- orthorhombic Fe2Ni (Cmcm, orthorhombic): LDA average DOS within approximately ±0.2 eV of the Fermi level 1.218 states/eV per atom, spin polarization around the Fermi energy 13.11 %, max. atomic spin moment ms 2.076 Bohr magnetons, E_MAE (easy axis > 0) 0.030 meV/atom, magnetocrystalline anisotropy energy density (positive for an easy axis) 0.461 MJ/m³, orbital moment of the most magnetic element 0.043 Bohr magnetons
- trigonal PtAg2CuAl4 (P3m1, trigonal): PBEsol cell volume per atom 15.7 Å^3/atom
- Ti2Mo2N3 (I4/mmm): r²SCAN cell volume per atom 10.7 Å^3/atom
- monoclinic Pb3BeSSe3 (Cm, monoclinic): PBEsol B0 27 GPa